r2SCAN+rVV10 run on amorphous Sb46Ge13Se41 (remark: a learned potential made the glass) finished: dens. = 5.349 g/cc, Young's modulus E = 24.1 GPa, mean coordination number = 2.82, average bond distance = 2.670 Å, ΔE_form = -0.0658 eV/atom
r2SCAN with HSE06's shift run on glassy Ge0.27Si0.22Te0.24Se0.27 (remark: a learned potential made the glass; this method failed a lab check: Tauc gap, between like materials) finished: calculated E_Tauc = 1.03 eV
r2SCAN run on amorphous Al74Ta14Ti12 oxide (remark: a learned potential made the glass) finished: εs = 11.2
r2SCAN run on glassy silicon aluminum yttrium titanium oxynitride (Al/(Si+Al+Y+Ti) = 0.28, Y/(Si+Al+Y+Ti) = 0.14, Ti/(Si+Al+Y+Ti) = 0.05, N/(N+O) = 0.36) (remark: a learned potential made the glass) finished: energy of formation per atom = -2.381 eV/atom
r2SCAN+D3 run on glassy Si0.13As0.28Te0.525Se0.065 (remark: a learned potential made the glass) finished: energy of formation per atom = 0.0366 eV/atom
r2SCAN run on glassy Ta0.73La0.27O2.23 (remark: a learned potential made the glass) finished: εs = 17.3
r2SCAN+rVV10 run on glassy lanthanum silicon hafnium oxynitride (Si/(La+Si+Hf) = 0.17, Hf/(La+Si+Hf) = 0.15, N/(N+O) = 0.09) (remark: a learned potential made the glass) finished: dens. = 6.227 g/cc, Young's modulus E = 86.6 GPa, avg. CN of cations = 6.10, average bond distance = 2.342 Å, ΔE_form = -3.43 eV/atom
r2SCAN+rVV10 run on glassy Hf0.49Ge0.36Al0.15O1.925 (remark: a learned potential made the glass) finished: dens. = 6.708 g/cc, Young's modulus E = 118 GPa, avg. CN of cations = 5.42, average bond distance = 1.971 Å, ΔE_form = -2.90 eV/atom